{"compound": "orthorhombic ordered Hf0.25Ti0.75NCl", "space_group": "Cmm2, orthorhombic", "method": "PET-OMAD-S+D3(BJ) (machine-learned potential)", "bulk modulus [GPa]": 55}
{"compound": "InGaSe2", "space_group": "Cm", "system": "sheet, 3 layers", "method": "r²SCAN+rVV10", "remark": "doubtful", "ionization potential [eV]": 5.36}
{"compound": "rhombohedral CdSiCTe", "space_group": "R3m, rhombohedral", "system": "(11-20) slab, film 7.8 angstroms in thickness", "method": "PBEsol", "electron affinity [eV]": 4.36}
{"compound": "B1 AgCl", "method": "PBEsol", "static dielectric constant": 12.2, "lab value": "static permittivity = 11.1"}
{"compound": "cubic perovskite BaTiO3", "system": "neutral vacancy on the O sublattice, 35 atoms/cell", "method": "PBEsol", "mean outward shift of the defect site's first shell of neighbours [Å]": 0.235, "largest shift of a host atom [Å]": 0.235}
{"compound": "baddeleyite-type TiO2", "space_group": "P2_1/c, monoclinic", "system": "(100) slab, film 9.4 angstroms in thickness", "method": "r2SCAN", "surface energy [J/m2]": 1.31, "lab value": "TiO2 (rutile, P42/mnm): mean surface energy = 2.2 J/m² (surface enthalpy)"}
{"compound": "orthorhombic Fe2Ni3", "space_group": "Immm, orthorhombic", "method": "PBE", "lattice constant a [Å]": 2.512, "lattice constant b [Å]": 3.533, "lattice constant c [Å]": 12.65, "density [g/cm³]": 8.512, "mean distance to the nearest neighbour [Å]": 2.495, "mean distance from Ni to its 12 nearest neighbours [Å]": 2.512}
{"compound": "ordered Ga0.5Al0.5P", "system": "(11-20)-cut slab, t_film ≈ 8 Å, surface ∥ parent {110}_cubic, outermost P → As", "method": "PBE", "electron affinity [eV]": 4.15}